Calculated properties

[r2SCAN meta-GGA] Sc2InHf2N5 in R-3m, at 3 GPa: mean atomic volume = 12.7 Å^3/atom
[HSE06@PBE] B3 aluminum monophosphide, at 6 GPa: calculated minimum direct band gap = 4.628 eV [lab value: AlP (F-43m) at ambient pressure: smallest direct gap = 3.6 eV (298 K)]
[HSE06@PBE] zinc telluride: calculated bandgap energy = 2.20 eV [lab value: band gap = 2.25 eV (zinc blende)]
[PBEsol0] NaCl-type thallium monobromide, on the lattice of TlI: calculated minimum direct band gap = 3.729 eV [lab value: unstrained TlBr (CsCl structure, Pm-3m): smallest direct gap = 3.02 eV (4.2 K, X6+ to X6-)]
[PBE+D3(BJ)] ScNbSe4 in P-6m2: mean atomic volume = 22.2 Å^3/atom
[DFT (PBE)] Pt3Pd3Sb2 in I-4m2 (remark: doubtful): D(E) averaged from about 0.2 eV below to about 0.2 eV above EF = 0.177 states/eV per atom
[r2SCAN meta-GGA] HfNb5N6 in Cmmm: formation energy from the elements = -1.31 eV atom⁻¹
[DFT (PBEsol)] BaSr2Hf3O9 in P4/mmm: calculated minimum direct band gap = 3.887 eV
[DFT-LDA] TiMo2N3 in P6_3/mmc: D(E) averaged from about 0.4 eV below to about 0.4 eV above EF = 0.372 states/eV per atom
[r2SCAN meta-GGA] antifluorite dilithium oxide, +1.6% biaxial strain in the (111) plane, other dimensions held: calculated minimum direct band gap = 5.653 eV
[DFT (PBEsol)] Pb4C3Ge in P-4m2, -2% biaxial strain in the (001) plane: D(E) averaged from about 0.2 eV below to about 0.2 eV above EF = 0.202 states/eV per atom, average in-plane stress (σxx + σyy)/2 (tensile > 0) = -1.742 GPa
[MACE-MPA-0 (machine-learned potential)] MgZnSe2 in Pmc21 (remark: without LO-TO splitting): highest phonon wavenumber at q = 0 (without LO–TO splitting) = 267 cm⁻¹
[PET-OMat-S+D3(BJ) (machine-learned potential)] ordered MgTe0.75S0.25 in Cm: lowest zone-center optical phonon frequency (negative if imaginary) = 34.51 cm⁻¹
[DFT (PBE)] CuCaAlAs2 in Pmmm: mean atomic volume = 26.0 Å^3/atom
[LAK] MoSeTe, sheet, +3% uniaxial strain along a shortest lattice vector, other dimensions held (remark: doubtful): conduction band minimum below the vacuum level = 3.56 eV
[WC] Ga3AlP3As in Cm (remark: doubtful): conduction-band effective mass = 0.39 m_e
[SevenNet-0 (machine-learned potential)] maslovite (PtBiTe), +0.5% biaxial strain in the (001) plane: mean atomic volume = 25.8 Å^3/atom
[mBJ] bismuth scandium oxide in R3c, -1% biaxial strain in the (0001) plane (remark: doubtful): mh* (harmonic average over directions) = 2.109 m_e
[rev-vdW-DF2] Sr2Sn2As3Cl3 in Cm, -1.5% biaxial strain in the (100) plane: unit-cell parameter a = 15.77 Å, lattice parameter b = 4.212 Å, unit-cell parameter c = 8.862 Å, crystallographic density Dx = 4.536 g/cm³, mean nearest-neighbour distance = 2.824 Å, smallest first-neighbour distance of strontium = 2.836 Å
[DFT (PBE)] TmYAg2 in Fm-3m, +0.75% biaxial strain in the (111) plane: total magnetic moment per atom = 0.33 μB/atom
[DFT (PBE)] K4Sb2O5 in Amm2, -2.4% uniaxial strain along [001] (remark: doubtful): ΔE vs. the undeformed cell = 1.632 meV per atom
[rev-vdW-DF2] WMo3O12 in Pm, +1.8% shear strain between [100] and [001]: conduction-band effective mass = 0.89 m_e
[SevenNet-l3i5 (machine-learned potential)] In2GaAs3 in Imm2, -1% biaxial strain in the (001) plane: mean atomic volume = 27.4 Å^3/atom
[DFT (PBEsol)] pyrochlore lanthanum dititanate in Fd-3m, +2% biaxial strain in the (001) plane, other dimensions held: ΔE vs. the undeformed cell = 12.99 meV per atom, average in-plane stress (σxx + σyy)/2 (tensile > 0) = 7.882 GPa
[MACE-MPA-0 (machine-learned potential)] NiCo2Si2 in P3m1: formation energy from the elements = -0.39 eV atom⁻¹
[PET-OMAD-S+D3(BJ) (machine-learned potential)] ordered GaTe0.5Se0.5 in P-6m2, -2% uniaxial strain along [11-20]: mean atomic volume = 25.2 Å^3/atom
[r2SCAN meta-GGA] Cu2ZnPbS4 in I-42m: D(E) averaged from about 0.2 eV below to about 0.2 eV above EF = 0.243 states/eV per atom, total energy with respect to the I-4 structure = 0.97 meV per atom
[rVV10] WMoSe2Te2 in P-6m2: conduction-band effective mass = 0.48 m_e
[RPBE] HfMo2N3 in P-3m1: D(E) averaged from about 0.4 eV below to about 0.4 eV above EF = 0.361 states/eV per atom
[Tersoff (force field)] 2H-carborundum in P6_3mc, -1.5% uniaxial strain along [0001]: lowest zone-center optical phonon frequency (negative if imaginary) = 339.8 cm⁻¹
[DFT (PBEsol)] ordered Ga0.2Sc0.8N in I4/m (remark: doubtful): conduction-band effective mass = 0.33 m_e
[HSE06@PBE] BaSn3O4, free-standing 2D crystal: calculated bandgap energy = 2.57 eV